DFT results

Formula, Space group, System, Method, Remark, Result
monoclinic HfO2, P21/c, "vacancy of Hf, net spin 0 μB at charge -2 and 1 μB at charge -3, in a metastable form at charge -2", HISS, "one charge is never the lowest (negative U); a lower electronic state was found; the carrier changes its orbital on the way; one vibration describes it poorly; from an extrapolated curve; such barriers missed their lab check, and real ones can be far lower", "classical e⁻ capture barrier (CCD curve crossing, q_initial = -2) 0.04 eV"
structurally distorted (100)-oriented cubic TaN with a bare surface, -, "surface Ta atom (bonded to 5 N, and to Cl of the adsorbate; 0.7 Å below the adsorbate-free surface's top heavy atom; one of 2 alike) beside intact adsorbed MoO2Cl2, surface concentration Γ = 0.65 nm⁻²", PBEsol ΔSCF on r2SCAN+rVV10 geometries, "its lab check passed, but had no case like this; the thin slab distorts; the surface is metastable, as it has a lower form; the slab is probably too thin, so it may be 0.4 eV off; its calibration, in a metal, may not carry over", "Ta 4f7/2 BE (vs. E_F, one-point calibration to experiment) 23.93 eV"
NbS, P-6m2, "averaged over orientations, single crystal with fully diffuse surfaces", RPBE + a Boltzmann size-effect model, not checked against measurements; its bulk resistivity comes from a calculation that missed its lab check, square-wire resistivity at 295 K and 5 nm linewidth 38.0 μΩ·cm; square-wire resistivity at 295 K and 10 nm linewidth 29.3 μΩ·cm; square-wire resistivity at 295 K and 20 nm linewidth 25.2 μΩ·cm; square-wire resistivity at 295 K and 50 nm linewidth 22.9 μΩ·cm
Sc_Al–V_N complex at the 180° (10-10) domain wall in wurtzite AlN, -, "zigzag IDB* with a defect of charge +1 per 185 Å² of wall, located at (0.333, 0.667, 0) and (-0.333, 0.333, 0) in non-polar parent coordinates", LDA on r2SCAN+rVV10 geometries, "not checked against measurements; uncorrected for its images' field, which can attract the wall", E_b to the domain wall (positive if attractive) 0.341 eV; abs(ΔE) between the two domains 0.000 eV
"freestanding (001)-oriented Hf₀.₅Zr₀.₅O₂ thin film 6 cation layers thick, cut from the ferroelectric orthorhombic Pca2_1 phase", -, "[001] polar axis, alternating Hf/Zr cation planes, OH⁻ adsorption on the positive face and H⁺ adsorption on the negative face, 3 of each per 53 Å² (1×2) cell", HSE06 on r2SCAN+rVV10 geometries, not checked against measurements, total energy of the corresponding bulk phase relative to the bulk m-phase (P21/c) 67.1 meV per cation
w-CoO(0001) with a bridging OH density of 5.7 × 10¹⁴ cm⁻² (Co native oxide model), -, "tetrakis(ethylmethylamido)hafnium adsorbed, lateral cell area: 1.40 nm²", r2SCAN+rVV10, includes a rearrangement of the surface, change in the cell's dipole moment on adsorption (positive if its positive end points outward) 0.11 e Å; zero-point energy correction to the adsorption energy 0.16 eV; harmonic ΔS of adsorption at 250 °C and 1 bar -308 J/(mol K)
"amorphous Si₃N₄ film surface with NH₂ and NH site densities of 4.3 and 4.3 nm⁻², respectively", -, "MoCl5 adsorbed on a full inhibitor layer of HCOOH (bound by HCOOH + NH2* → CHO2* + NH3; 4.3 per nm²), less one molecule per cell,, lateral cell area: 1.16 nm²", HSE06-D3(BJ)//r2SCAN+rVV10, not checked against measurements; one patch of a glass that a learned potential made; the slab has a lower form, energy change on adsorption of the intact molecule (negative if bound) -1.35 eV
RhCp(CO)2 adsorbed on Rh(111) precovered with 10.2 O per nm², -, simulation cell of 1.57 nm² in the surface plane, rev-vdW-DF2, -, "shortest Rh-Rh bond length at the adsorbate/surface interface 2.62 angstrom; d_min(C–Rh), adsorbate C to surface Rh 1.96 angstrom; max. Rh-C bond length (adsorbate) 2.29 angstrom; largest C-C bond length inside the adsorbate 1.44 angstrom; adsorbate C–O bond length 1.17 angstrom"
Hf(OtBu)4 adsorbed on bare Ru(0001), -, "molecular adsorption, coverage 0.63 nm⁻²", r2SCAN+rVV10, -, distortion energy of the surface on adsorption 0.34 eV; adsorbate strain energy (distortion/interaction analysis) 3.88 eV; interaction energy of the deformed adsorbate and surface -7.14 eV; dispersion component of the adsorption energy from the nonlocal correlation functional -2.07 eV
layered hexagonal (held flat) Al0.75Sc0.25N with Ca on 2.08% of the cation sites and Zr on 2.08% of the cation sites, -, "stress-free, one quasi-random Al34Sc12ZrCaN48 cell", HSE06 on r2SCAN+rVV10 geometries, not checked against measurements, relative energy (wurtzite phase = 0) 110.8 meV per formula unit
amorphous Al2O3 with 7.2 OH per nm², -, "S atom (in CH3O3S; bonded to 3 O and C) of reacted MeSO3H (split into CH3O3S (on Al) and H (on O)), coverage 0.90 per nm²", r2SCAN on r2SCAN+rVV10 geometries, "one small patch, and a learned potential made the glass; the surface is metastable, as it has a lower form; other products may be lower", "ground-state Bader charge of S 3.23 e; final-state partial charge on S from Bader analysis, including the charge of the core hole 2.42 e; Bader electrons gained by the adsorbate upon core-hole creation (overestimates the charge transfer) 0.10"
α-cristobalite SiO2(101) with 4.9 Si-H per nm², -, "etch step (*O)3SiH + HF(g) + HF(g) → (*O)3SiF + HF(g) + H2(g) (HF replacing H, with a second HF as the proton's relay), periodic slab with a lateral area of 1.63 nm²", transition-state theory on r2SCAN+rVV10, this method missed its lab check on barriers, log10 of the rate constant in s⁻¹ for reaction from the adsorbed state at 25 °C -10.2; log10 of the rate constant in s⁻¹ for reaction from the adsorbed state at 250 °C -0.9; log10 of the rate constant in s⁻¹ for reaction from the adsorbed state at 600 °C 4.0
Si(100)(2×1) saturated with one NH₂/H pair per dimer (all NH₂ on one side of the row), -, "inhibitor layer of aniline (bound by aniline → C6H6N* + H*, opening a bond of the surface), lateral cell area: 1.18 nm²", rev-vdW-DF2//r2SCAN+rVV10, r2SCAN+rVV10 missed its lab check on layers' densities and losses; this layer may not form, "saturation density of molecules, until sites are exhausted or further molecules bind over 0.5 eV more weakly than the first 2.5 molecules per nm²"
cubic boron arsenide, F-43m, "Mo substitutional on B (Mo_B), charge state -1", PBEsol, "from a small supercell, whose images affect the defect strongly", on-site IFC of Mo (isotropic) 25.6 eV/Å²
CsCl-type MgRh, Pm-3m, -, LAK, not checked against measurements, "ballistic conductance per unit area across the (001) plane 0.960 ×10¹⁵ S/m²; ballistic conductance per unit area across the (110) plane 0.966 ×10¹⁵ S/m²; ballistic conductance per unit area across the (111) plane 0.998 ×10¹⁵ S/m²; ballistic conductance per area, mean over all planes 0.971 ×10¹⁵ S/m²"
a-MgAl₂O₄, -, "reaction Mg-O + H2O → Mg-OH + H-O of one molecule with one Mg-O bond, at one 2.08 Å bond picked as typical, with the attacked Mg bonded to 5 O, and the leaving O to 1 Al and 3 Mg at angles of 89°, 109° and 128° to the bond, in the product", r2SCAN+rVV10, a learned potential made the glass; other bonds change too, q_Bader(attacked Mg) 1.68 e; leaving O Bader charge -1.49 e; Bader charge on the O atom of the molecule -1.45 e; partial charge (Bader) on the transferred H 0.63 e
amorphous Ga-Zn oxide (Ga:Zn = 5:1), -, "O atom (neighbours Ga at 1.84 Å (which has 3 O), Ga at 1.87 Å (4 O), Zn at 2.20 Å (5 O), Zn at 2.23 Å (5 O); 2.95 Å from the defect) at an O vacancy (charge +1; the missing O was bonded to 3 Ga; nearest metals Ga at 1.7 Å, Ga at 1.9 Å, Ga at 2.1 Å, Ga at 2.8 Å and Zn at 3.1 Å)", r2SCAN, not checked against measurements; a learned potential made the glass; this form is never the stable one in HSE06, ¹⁷O Fermi contact term -36.6 MHz; principal ¹⁷O hyperfine coupling constant of smallest magnitude -24.9 MHz; ¹⁷O HFC tensor principal value of intermediate magnitude -25.1 MHz; principal ¹⁷O HFCC (largest in magnitude) -59.8 MHz
Si2H6 adsorbed on Si-terminated TaSi2(10-12), -, -, detailed balance with unit sticking on rev-vdW-DF2, this method missed its lab check on binding energies; an adsorbate has partly split, log10(k_d/s⁻¹) for desorption at 200 °C 2.9; log10(k_d/s⁻¹) for desorption at 300 °C 5.4; log10(k_d/s⁻¹) for desorption at 400 °C 7.2
wurtzite AlN co-doped with Mg (16.7% of cation sites) and Ti (16.7% of cation sites), -, "(0001) film, biaxial strain ε = 0%, one quasi-random cation arrangement in an Al₃₂Mg₈Ti₈N₄₈ cell", r2SCAN+rVV10, this method missed its lab check, thickness-mode electromechanical coupling coefficient kt² 11.9 %
OH-terminated hexagonal La₂O₃(0001) at a coverage of 10.0 OH nm⁻², -, "full inhibitor layer of butanethiol (bound by BuSH + OH* → C4H9S* + H2O), lateral cell area 1.20 nm², 5.8 molecules per square nanometre", r2SCAN+rVV10, the slab has a lower form, diameter of the largest gap after removing the most weakly bound molecule 2.3 angstrom; van der Waals surface coverage 0.98; D_max of the openings in the layer 0.8 angstrom; average adsorbate height above the surface (to the top atom of each molecule) 6.4 angstrom
LaOs4As12, Im-3, r2SCAN structure, PBEsol, -, ballistic conductance per unit area across the (001) plane 0.237 ×10¹⁵ S/m²; ballistic conductance per unit area across the (110) plane 0.242 ×10¹⁵ S/m²; ballistic conductance per unit area across the (111) plane 0.252 ×10¹⁵ S/m²
"(La, Ta) co-doped anatase TiO₂ (1 La_Ti + 1 Ta_Ti in 16 f.u.)", -, "most stable arrangement identified, C2 cell fully relaxed at 0 GPa, ideal anatase axis convention with a ≤ b", r2SCAN+rVV10, not checked against measurements, unit cell parameter a 3.796 angstrom; unit-cell edge length b 3.796 angstrom; unit cell parameter c 10.029 angstrom; V_cell/Z 36.13 Å3; largest cell-angle deviation Δθ_max from 90° 0.2 °
monoclinic P21/c ZrO₂ doped with 12.5% Ti on the cation sites, -, "lattice-matched to the polar phase's (111) plane under -2% biaxial strain, own minimum-energy orientation, cation disorder from a single Zr₂₈Ti₄O₆₄ SQS", HSE06 on r2SCAN+rVV10 geometries, not checked against measurements; the monoclinic phase is strongly distorted, computed band gap (counting any defect levels) 4.90 eV
Al on Pt's site in a stack of amorphous HfO2 between Pt(111) electrodes, -, "in the electrode's outer plane at interface 1, at a site bonded to 1 O + 9 Pt, 9.9×10¹³ per cm²", r2SCAN, one site in one model; not checked against measurements, formation energy at the electrode's Fermi level (against fcc Al and fcc Pt) -2.90 eV